Formula, Case, Method, Remark, Reverse barrier (from the adsorbed products) [eV]
α-cristobalite SiO₂(101) slab with 4.9 single Si–OH groups per square nanometer of surface, "reaction O-Zr(C5H5)(NMe2)2* + H2 → O-ZrH(C5H5)(NMe2)* + HNMe2 (co-reactant's ligand exchange; following O-H* + ZrCp(NMe2)3 → O-Zr(C5H5)(NMe2)2* + HNMe2; the grafted Zr is bonded to one O of the surface), calculated in a cell of 1.63 square nanometers", HSE06-D3(BJ)//r2SCAN+rVV10 with a ωB97M-V cluster correction, r2SCAN+rVV10 missed its lab check on barriers; other bonds change too, 1.24